At the r²SCAN+rVV10 level, a polar o-phase (Pca21) HfO<sub>2</sub> (001) film with 6 layers of metal ions and vacuum on both sides (c as polar axis, positive polar surface decorated with F⁻ and negative one with H⁺, areal density 1 per 26 Å² each) (remark: not checked against measurements) shows a mean cation Bader charge in cation layer 1 (counted from the polarization's positive face) of 2.63 e, a mean cation Bader charge in cation layer 2 (counted from the polarization's positive face) of 2.66 e, a mean cation Bader charge in cation layer 3 (counted from the polarization's positive face) of 2.66 e, a mean cation Bader charge in cation layer 4 (counted from the polarization's positive face) of 2.66 e, a mean cation Bader charge in cation layer 5 (counted from the polarization's positive face) of 2.66 e and a mean cation Bader charge in cation layer 6 (counted from the polarization's positive face) of 2.62 e.